First-principles data

Compound & Space group & Theory & Result \\
\hline
GeSi$_{2}$O$_{6}$ & No. 5 & r2SCAN meta-GGA & mean surface energy of the equilibrium morphology 0.97 J m⁻²; Wulff area fraction of the main facet family 50 %; flatness of the equilibrium crystal shape 2.35 \\
BiAlTeO6 & P312 & DFT (PBEsol) & mean surface energy of the equilibrium morphology 0.97 J m⁻²; Wulff area fraction of the main facet family 34 %; flatness of the equilibrium crystal shape 1.23; elongation of the Wulff shape 1; ECS sphericity 0.941; ΔE$_{f}$ (5 nm particle) -1.648 eV per atom \\